Simulation summary

orthorhombic TaNbVN3 [No. 38], neutral vanadium-on-Ta antisite, supercell of 30 atoms by r²SCAN → DOS near EF (about ±0.4 eV) 0.136 states/eV per atom